Compound & Symmetry & Functional & Result & lab value \\
\hline
KLi3Pa2Se6 & C2/m & r2SCAN+rVV10 shifted to the HSE06 gap & RI (long-wavelength limit) 2.30; optical permittivity ε_opt 5.27; refractive index at 589 nm 2.52; long-wavelength refractive-index anisotropy 0.141; birefringence Δn at 589 nm 0.276; photon energy at which the direct absorption coefficient reaches 1 μm⁻¹ 2.14 eV & - \\
SrRuSbO6 & P312 & r2SCAN shifted to the HSE06 gap & RI (long-wavelength limit) 2.11; optical permittivity ε_opt 4.44; refractive index at 589 nm 2.23; long-wavelength refractive-index anisotropy 0.197; birefringence Δn at 589 nm 0.274; photon energy at which the direct absorption coefficient reaches 1 μm⁻¹ 2.69 eV & - \\
Sr5P8 & C2/m & r2SCAN+rVV10 shifted to the HSE06 gap & RI (long-wavelength limit) 2.81; optical permittivity ε_opt 7.92; refractive index at 589 nm 3.42; long-wavelength refractive-index anisotropy 0.086; birefringence Δn at 589 nm 0.075; photon energy at which the direct absorption coefficient reaches 1 μm⁻¹ 2.16 eV & - \\
KCeMnWO6 & R3m & r2SCAN+U shifted to the HSE06 gap & RI (long-wavelength limit) 2.13; optical permittivity ε_opt 4.55; refractive index at 589 nm 2.22; long-wavelength refractive-index anisotropy 0.047; birefringence Δn at 589 nm 0.045; Abbe coefficient 15 & - \\
LiPmSe2 & R-3m & r2SCAN shifted to the HSE06 gap & RI (long-wavelength limit) 2.49; optical permittivity ε_opt 6.19; refractive index at 589 nm 2.68; long-wavelength refractive-index anisotropy 0.107; birefringence Δn at 589 nm 0.142; photon energy at which the direct absorption coefficient reaches 1 μm⁻¹ 3.24 eV & - \\
KFe3(SO4)2(OH)6 & R-3m & r2SCAN+U shifted to the HSE06 gap & RI (long-wavelength limit) 1.75; optical permittivity ε_opt 3.07; refractive index at 589 nm 1.80; long-wavelength refractive-index anisotropy 0.057; birefringence Δn at 589 nm 0.073; Abbe coefficient 22 & refractive index = 1.82 (jarosite, at 589 nm, single value), size of the birefringence = 0.1 (jarosite, at 589 nm) \\
Rb5SiO4(OH) & C2/m & r2SCAN shifted to the HSE06 gap & RI (long-wavelength limit) 1.61; optical permittivity ε_opt 2.59; refractive index at 589 nm 1.63; long-wavelength refractive-index anisotropy 0.007; birefringence Δn at 589 nm 0.009; Abbe coefficient 48 & - \\
Ba3GdFe2O9 & P3m1 & r2SCAN+U shifted to the HSE06 gap & RI (long-wavelength limit) 3.24; optical permittivity ε_opt 10.5; refractive index at 589 nm 2.49; long-wavelength refractive-index anisotropy 0.032; birefringence Δn at 589 nm 0.251; photon energy at which the direct absorption coefficient reaches 1 μm⁻¹ 0.93 eV & - \\